Calculated properties

r2SCAN+rVV10 gives the reaction O-BCl2* + H → O-BCl* + HCl (ligand's removal by a hydrogen atom; following O-H* + BCl3 → O-BCl2* + HCl; the grafted B is bonded to one O of the surface) on OH-terminated α-cristobalite SiO2(101), 4.9 single SiOH/nm² (A = 1.63 nm² per surface cell) (remark: not checked against measurements) an E_ads of the unreacted molecule (negative = bound) of -0.09 eV, a reaction energy with both reactants and products at infinite separation of 0.61 eV, a ΔE_rxn from the separated reactants to the adsorbed products, prior to desorption of 0.19 eV and an energy of desorption of the gaseous product of 0.42 eV.
r2SCAN+rVV10 gives the etch step (*Ge)(*Si)SiF2 + HF(g) → (*Ge)SiF3 + *SiH (HF breaking the Si-Si back bond; once the site has reacted with 1 F2; Ge in place of one of the site's Si neighbours) on F-terminated Si(100)-(2×1) (one F per dimer atom) (simulation cell of 1.18 nm²) (remark: not checked against measurements) an adsorption energy ΔE_ads of the unreacted species (more negative = more strongly bound) of -0.38 eV and an E(product) − E(separated reactants) of -1.30 eV.